DFT results

Task: estimate the r2SCAN with the RPA's correction result for a neutral Ni vacancy (V<sub>Ni</sub>) in CoNi<sub>2</sub> (space group Immm, orthorhombic).
Answer: RPA-corrected E<sub>f</sub>(V_Ni) 1.73 eV

Q: What does r2SCAN with the RPA's correction give for a neutral Ni vacancy in L12 Ni3Pt (space group Pm-3m)?
A: The RPA-corrected E<sub>f</sub>(V_Ni) is 1.34 eV.